First-principles data

PtPdGeSi (space group Pmc2$_{1}$, #26), (010) surface plane, 18.5 Å thick film / GGA-PBE / near-Fermi-level density of states (DOS, window half-width ≈ 0.2 eV): 0.401 states/eV per atom
YGe3 (space group Cmcm), (001) surface, 3.9 Å film / r²SCAN / near-Fermi-level density of states (DOS, window half-width ≈ 0.2 eV): 0.369 states/eV per atom
FeCo$_{5}$ (space group P$\bar{6}$m2, #187), (11$\bar{2}$0) surface plane, 4.9 Å thick film / r²SCAN (remark: doubtful) / near-Fermi-level density of states (DOS, window half-width ≈ 0.2 eV): 0.894 states/eV per atom / spin polarisation near the Fermi level: -60.41 %
TiMo (space group Cmmm) / LDA (VWN) / near-Fermi-level density of states (DOS, window half-width ≈ 0.2 eV): 1.209 states/eV per atom / avg. Fermi velocity v$_{F}$: 4.436 10⁵ m/s
Re$_{3}$Ir (space group I4/mmm, #139), (100) surface plane, 5.8 Å thick film / GGA-PBE / near-Fermi-level density of states (DOS, window half-width ≈ 0.2 eV): 1.316 states/eV per atom
InAl$_{2}$P$_{3}$ (space group P3m1, #156), 2D sheet, 2L / r²SCAN / near-Fermi-level density of states (DOS, window half-width ≈ 0.2 eV): 0.447 states/eV per atom
Nb$_{2}$CN (space group P$\bar{3}$m1, #164), (10$\bar{1}$0) surface plane, 10.4 Å thick film / GGA-PBE / near-Fermi-level density of states (DOS, window half-width ≈ 0.2 eV): 0.385 states/eV per atom
Hf$_{2}$Zr$_{3}$C$_{2}$N$_{3}$ (space group Immm, #71) / GGA-PBEsol / near-Fermi-level density of states (DOS, window half-width ≈ 0.2 eV): 0.250 states/eV per atom
TaSnSe$_{4}$ (space group P2/m, #10), 2D sheet, 2L / optB88-vdW / near-Fermi-level density of states (DOS, window half-width ≈ 0.2 eV): 0.408 states/eV per atom
SrNi2Ge2 (space group I4/mmm) / GGA-PBEsol / near-Fermi-level density of states (DOS, window half-width ≈ 0.2 eV): 0.633 states/eV per atom
Ni$_{3}$Sn$_{4}$ (space group C2/m, #12), (110) surface plane, 11.4 Å thick film / GGA-PBEsol / near-Fermi-level density of states (DOS, window half-width ≈ 0.2 eV): 0.602 states/eV per atom
TiMoN$_{2}$ (space group P$\bar{6}$m2, #187), (11$\bar{2}$0) surface plane, 3.5 Å thick film / GGA-PBEsol / near-Fermi-level density of states (DOS, window half-width ≈ 0.2 eV): 0.567 states/eV per atom
half-Heusler MnCoSb (space group F-43m), (110) surface, 8.2 Å film / GGA-PBE / near-Fermi-level density of states (DOS, window half-width ≈ 0.2 eV): 0.942 states/eV per atom / spin polarisation near the Fermi level: 53.94 % / largest atomic spin magnetic moment: 3.356 μ_B
TaWO4 (space group Cmmm), (010) surface, 14.1 Å film / LDA (remark: doubtful) / near-Fermi-level density of states (DOS, window half-width ≈ 0.2 eV): 0.429 states/eV per atom
RuTi (space group Pm$\bar{3}$m, #221) / r²SCAN / near-Fermi-level density of states (DOS, window half-width ≈ 0.2 eV): 0.228 states/eV per atom / avg. Fermi velocity v$_{F}$: 7.837 10⁵ m/s
SrSnP, slab cut parallel to the (100) plane, about 9 Å thick, orientation given in the ordered crystal's axes, with gallium in place of the outermost tin / PBE+SOC / near-Fermi-level density of states (DOS, window half-width ≈ 0.2 eV): 0.248 states/eV per atom
C54 TiSi2 (space group Fddd), (001) surface, 4.3 Å film / LDA / near-Fermi-level density of states (DOS, window half-width ≈ 0.2 eV): 0.806 states/eV per atom
W$_{4}$Ag (space group I4/mmm, #139), (110) surface plane, 4.6 Å thick film / LDA / near-Fermi-level density of states (DOS, window half-width ≈ 0.2 eV): 0.966 states/eV per atom
boron nitride (BN), slab cut parallel to the (110) plane, ca. 9 Å thick, outermost boron exchanged for gallium / GGA-PBE / near-Fermi-level density of states (DOS, window half-width ≈ 0.2 eV): 0.198 states/eV per atom
S-phase MgCuAl$_{2}$, (001) surface plane, 10.6 Å thick film / GGA-PBEsol / near-Fermi-level density of states (DOS, window half-width ≈ 0.2 eV): 0.460 states/eV per atom
VNbO$_{4}$ (space group Imm2, #44) / GGA-PBE (remark: doubtful) / near-Fermi-level density of states (DOS, window half-width ≈ 0.2 eV): 0.172 states/eV per atom / spin polarisation near the Fermi level: 89.83 %
TiW (space group Cmmm, #65), (100) surface plane, 4.7 Å thick film / GGA-PBE / near-Fermi-level density of states (DOS, window half-width ≈ 0.2 eV): 1.027 states/eV per atom
elemental silver (Ag), slab cut parallel to the (111) plane, ca. 9 Å thick, outermost silver exchanged for palladium / GGA-PBEsol / near-Fermi-level density of states (DOS, window half-width ≈ 0.2 eV): 0.544 states/eV per atom
rhombohedral elemental antimony / LDA (remark: doubtful) / near-Fermi-level density of states (DOS, window half-width ≈ 0.2 eV): 0.070 states/eV per atom
inverse Heusler Mn2RuSi (space group F-43m), (110) surface, 8.1 Å film / GGA-PBEsol (remark: doubtful) / near-Fermi-level density of states (DOS, window half-width ≈ 0.2 eV): 0.901 states/eV per atom / spin polarisation near the Fermi level: 18.36 % / largest atomic spin magnetic moment: 2.667 μ_B
PtCoO$_{2}$ delafossite / r2SCAN+rVV10 (remark: doubtful) / near-Fermi-level density of states (DOS, window half-width ≈ 0.2 eV): 0.135 states/eV per atom
lanthanum metal (La), slab cut parallel to the (0001) plane, ca. 12 Å thick, outermost lanthanum exchanged for yttrium / GGA-PBEsol / near-Fermi-level density of states (DOS, window half-width ≈ 0.2 eV): 1.877 states/eV per atom
manganese monophosphide (MnP) (space group Pnma, #62) / GGA-PBE / near-Fermi-level density of states (DOS, window half-width ≈ 0.2 eV): 1.017 states/eV per atom
β-elemental tin, (001) surface plane, 4.0 Å thick film / LDA (VWN) (remark: doubtful) / near-Fermi-level density of states (DOS, window half-width ≈ 0.2 eV): 0.656 states/eV per atom
Sc$_{2}$AlAs$_{3}$ (space group Immm, #71), (001) surface plane, 11.5 Å thick film / GGA-PBE (remark: doubtful) / near-Fermi-level density of states (DOS, window half-width ≈ 0.2 eV): 0.101 states/eV per atom
HfPtSe$_{2}$Te$_{2}$ (space group Pm, #6), 2D sheet, 2L / PBE+D3(BJ) / near-Fermi-level density of states (DOS, window half-width ≈ 0.2 eV): 0.231 states/eV per atom
CuAl$_{4}$, slab cut parallel to the (001) plane, ≈12-Å-thick layer, film plane {311} in the underlying cubic frame, outermost Al exchanged for Sn / PBE+D3(BJ) (remark: doubtful) / near-Fermi-level density of states (DOS, window half-width ≈ 0.2 eV): 0.289 states/eV per atom